1. SiC [P63mc], wurtzite structure, in shear on (10-10) along [-12-10], other stresses relaxed: HSE06 on r2SCAN geometries (remark: on a coarse k-mesh that may miss the band edges) Eg at σ_max(r2SCAN) 0.00 eV
2. GaN [P63mc], ordered alloy with Mg on 1 of 8 Ga sites, wurtzite structure, neutral Ga7MgN8 cell of symmetry P3m1, in tension along [0001], other stresses relaxed: HSE06 on r2SCAN geometries (remark: on a coarse k-mesh that may miss the band edges) E_LUMO − E_HOMO at the r²SCAN σ_max (0 in case of carrier doping by the impurity) 0.00 eV
3. AlN [P63mc], periodically ordered alloy containing 1 Sb_N per 8 N lattice sites, wurtzite phase, neutral Al8N7Sb cell with P3m1 symmetry, sheared on the (10-10) plane in the [-12-10] direction, all other stresses relaxed to zero: HSE06 on r2SCAN geometries (remark: on a coarse k-mesh that may miss the band edges) E_LUMO − E_HOMO at the r²SCAN σ_max (0 in case of carrier doping by the impurity) 2.03 eV
4. InP [F-43m], ordered alloy with Te on 1 of 8 P sites, neutral In8P7Te cell of symmetry F-43m, in tension along [111], other stresses relaxed: r²SCAN (remark: on a coarse k-mesh that may miss the band edges) E_LUMO − E_HOMO at the r²SCAN σ_max (0 in case of carrier doping by the impurity) 0.00 eV
5. CeO2 [Fm-3m], cleavage along the (311) plane, fluorite structure, cleaved between atomic layers 0.82 Å apart, both surfaces O-terminated: r²SCAN (remark: on a k-mesh that may miss the band edges) theoretical Eg (rigid opening δ = 1.05 Å) 1.17 eV, theoretical Eg (rigid opening δ = 1.4 Å) 1.01 eV, theoretical Eg (rigid opening δ = 1.9 Å) 0.83 eV, theoretical Eg (rigid opening δ = 2.6 Å) 0.74 eV, theoretical Eg (rigid opening δ = 3.6 Å) 0.69 eV
6. GaSb [F-43m], shear plane (110), shear direction [1-10], remaining stresses zero: r²SCAN (remark: on a k-mesh that may miss the band edges) theoretical Eg at 0% strain in shear 0.38 eV, theoretical Eg at 1.4% strain in shear 0.34 eV, theoretical Eg at 3.5% strain in shear 0.27 eV, theoretical Eg at 7% strain in shear 0.15 eV, theoretical Eg at 10.5% strain in shear 0.02 eV, theoretical Eg at 14% strain in shear 0.12 eV